Formula; Space group; Method; Result
Na3PuV2S6; C2/m; r²SCAN; band centre from the valence band top (filled shells, S 3p) -3.21 eV
Cm2PoS2; P-3m1; r2SCAN+rVV10; band centre from the valence band top (filled shells, S 3p) -2.75 eV
SrBi3CuS6; Pmc21; r²SCAN; band centre from the valence band top (filled shells, S 3p) -3.02 eV
RaPb2As2; R-3m; r2SCAN+rVV10; band centre from the valence band top (filled shells, As 4p) -2.23 eV
CsZnCmS3; Cmcm; r2SCAN+rVV10; "band centre from the valence band top (filled shells, Cm 5f) -1.92 eV; electrons per atom (filled shells, S 3p) 4.9; band centre from the valence band top (filled shells, S 3p) -1.75 eV"
Na3Tl3NiBr8; R-3m; r2SCAN+U+rVV10; band centre from the valence band top (filled shells, Br 4p) -1.90 eV
Sr2PaVS6; P2_1/c; r²SCAN; band centre from the valence band top (filled shells, S 3p) -2.48 eV
Tl3MnCl5; I4/mcm; r2SCAN+U+rVV10; band centre from the valence band top (filled shells, Cl 3p) -2.26 eV
MgGe2Te3; Immm; r2SCAN+rVV10; band centre from the valence band top (filled shells, Te 5p) -2.97 eV
Cs2LiAcCl6; Fm-3m; r2SCAN+rVV10; band centre from the valence band top (filled shells, Cl 3p) -0.90 eV
BaGa2GeS6; C2/c; r2SCAN+rVV10; "band centre from the valence band top (filled shells, Ge 4s) -9.95 eV; electrons per atom (filled shells, Ge 4p) 2.2; electrons per atom (filled shells, S 3p) 4.7; band centre from the valence band top (filled shells, S 3p) -2.13 eV"
CaAcAsH2; Cmcm; r²SCAN; "band centre from the valence band top (filled shells, As 4p) -1.91 eV; electrons per atom (filled shells, H 1s) 1.2; band centre from the valence band top (filled shells, H 1s) -4.18 eV"